compound & symmetry & theory & result \\
\hline
As1 In2 Pd8 & Immm & r2SCAN & palladium 4d occupation number per atom 9.3; occupied Pd 4d band center relative to the Fermi level -2.79 eV; indium 5s occupation number per atom 1.1; occupied In 5s band center relative to the Fermi level -6.26 eV; indium 5p occupation number per atom 2.0; occupied In 5p band center relative to the Fermi level -3.53 eV \\
Cu1 Ga2 Pd4 Sc1 & P4/mmm & r2SCAN & gallium 4s occupation number per atom 1.2; occupied Ga 4s band center relative to the Fermi level -7.23 eV; gallium 4p occupation number per atom 2.4; occupied Ga 4p band center relative to the Fermi level -3.59 eV \\
K1 Rh1 S1 Se1 & R3m & r2SCAN & sulfur 3p occupation number per atom 4.7; sulfur 3p band centre (filled states only, valence band top at zero) -3.01 eV \\
In1 La1 Pd2 & P6_3/mmc & r2SCAN & lanthanum 5d occupation number per atom 2.0; occupied La 5d band center relative to the Fermi level -2.44 eV; lanthanum 4f occupation number per atom 0.2; occupied La 4f band center relative to the Fermi level -2.34 eV; palladium 4d occupation number per atom 9.3; occupied Pd 4d band center relative to the Fermi level -3.15 eV \\